Simulation summary

Formula & Space group & Method & Remark & Energy of mixing ΔE_mix (reference states: PbSnSe₂ and PbSnTe₂, both in space group P21/m) [meV/atom] \\
\hline
Pb₂Sn₂TeSe₃ & #8 & r2SCAN+rVV10 & doubtful: the cell and its end members may not have kept one structure & 25.99 \\